Computed values

dried amorphous SiO$_2$ surface exposing strained Si sites (free OH density 1.4 nm⁻²), reaction [C4H9S]* + MoCl5 → Cl* + [C4H9S]MoCl4 at a full inhibitor layer of butanethiol (bound by BuSH → C4H9S* + H*; 0.7 per nm²), supercell area of 1.45 nm² / HSE06-D3(BJ)//r²SCAN+rVV10 (remark: not checked against measurements; an unconfirmed saddle; one patch of a glass that a learned potential made; the slab has a lower form) / transition-state energy referenced to the reactants at infinite separation: -0.10 eV / E$_{TS}$ − E$_{IS}$, with the adsorbed state as initial state (IS): 0.94 eV
bare TiN(100), reaction MoO2Cl2 → MoO2Cl* + Cl* at a full inhibitor layer of 1,2,4-triazole (bound by triazole → C2H2N3* + ½ H2; 5.6 per nm²), 1.78 nm² cell / rev-vdW-DF2//r²SCAN+rVV10 (remark: not checked against measurements) / transition-state energy referenced to the reactants at infinite separation: 1.08 eV / shift of the transition-state energy by the inhibitor, inhibited less uninhibited surface, each at its best site: 4.33 eV / E(adsorbed products) − E(separated reactants): -0.26 eV
Cu2O(100) with 5.6 bridging OH per nm² (a model of copper's native oxide), reaction Hf(NMe2)4 → Hf(NMe2)3* + NMe2* (Hf(NMe2)4 = tetrakis(dimethylamido)hafnium) at a full inhibitor layer of butylphosphonic acid (bound by BuPO3H2 + OH* → PC4H10O3* + H2O; 5.6 per nm²), 1.43 nm² cell / optB88-vdW//r²SCAN+rVV10 (remark: not checked against measurements; a surface atom is drawn up, over an unknown barrier; an inhibitor lifts off the surface, over an unknown barrier; from a constrained structure, not a true saddle; includes a rearrangement of the surface; its electronic state is in doubt) / transition-state energy referenced to the reactants at infinite separation: 5.37 eV / E$_{TS}$ − E$_{IS}$, with the adsorbed state as initial state (IS): 6.12 eV
bare Mo(110) slab, reaction C4H11OSi* + H2 → SiMe3(OMe) + H* at a full inhibitor layer of methoxytrimethylsilane (bound by SiMe3(OMe) → SiC4H11O* + ½ H2; 2.6 per nm²), supercell area of 1.54 nm² / rev-vdW-DF2//r²SCAN+rVV10 (remark: r2SCAN+rVV10 missed its lab check on layers' densities and losses; a barrierless path may exist; a higher saddle may lie on the way; a lower path may exist; the saddle covers only part of the step) / transition-state energy referenced to the reactants at infinite separation: 0.17 eV / largest barrier from any local minimum along the path: 1.60 eV
a-Al$_2$O$_3$ with a surface OH coverage of 7.2 per nm², reaction [C6H5N]H* + Mo(NtBu)2(NMe2)2 → [C6H5N]Mo(NtBu)2(NMe2)* + HNMe2 (Mo(NtBu)2(NMe2)2 = bis(tert-butylimido)bis(dimethylamido)molybdenum) at a full inhibitor layer of aniline (bound by aniline + OH* → C6H6N* + H2O; 4.5 per nm²), less one molecule per cell,, supercell area of 1.11 nm² / HSE06-D3(BJ)//r²SCAN+rVV10 (remark: not checked against measurements; one patch of a glass that a learned potential made; the slab has a lower form) / transition-state energy referenced to the reactants at infinite separation: 1.86 eV / E(adsorbed products) − E(separated reactants): 1.55 eV / ΔE, separated reactants → separated products: 1.21 eV
bare Cu(111), reaction C2H5O* + H2O → EtOH + OH* at a full inhibitor layer of ethanol (bound by EtOH → C2H5O* + ½ H2; 4.7 per nm²), 1.48 nm² cell / optB88-vdW//r²SCAN+rVV10 (remark: r2SCAN+rVV10 missed its lab check on layers' densities and losses) / transition-state energy referenced to the reactants at infinite separation: -0.18 eV / E(adsorbed products) − E(separated reactants): -0.33 eV / ΔE, separated reactants → separated products: 0.47 eV / gaseous product desorption energy: 0.80 eV
bare Ru(0001), reaction RuCp2 → C10H9Ru* + H* (by C-H scission; RuCp2 = bis(cyclopentadienyl)ruthenium) at a full inhibitor layer of butanal (bound by butanal → C4H7O* + ½ H2; 3.8 per nm²), less one molecule per cell,, 1.57 nm² cell / rev-vdW-DF2//r²SCAN+rVV10 (remark: not checked against measurements; the inhibitors move aside, over an unknown barrier) / transition-state energy referenced to the reactants at infinite separation: -0.36 eV / E$_{TS}$ − E$_{IS}$, with the adsorbed state as initial state (IS): 0.42 eV / shift of the transition-state energy by the inhibitor, inhibited less uninhibited surface, each at its best site: 1.35 eV / E(adsorbed products) − E(separated reactants): -1.19 eV
a-HfO$_2$ with a surface OH coverage of 6.7 per nm², reaction [C4H10O3P]H* + Hf(NEtMe)4 → [C4H10O3P]Hf(NEtMe)3* + HNEtMe (Hf(NEtMe)4 = tetrakis(ethylmethylamido)hafnium) at a full inhibitor layer of butylphosphonic acid (bound by BuPO3H2 + OH* → PC4H10O3* + H2O; 3.3 per nm²), supercell area of 1.19 nm² / ωB97M-V//r²SCAN+rVV10 (remark: not checked against measurements; from a constrained structure, not a true saddle; one patch of a glass that a learned potential made) / transition-state energy referenced to the reactants at infinite separation: -0.37 eV / E$_{TS}$ − E$_{IS}$, with the adsorbed state as initial state (IS): 0.53 eV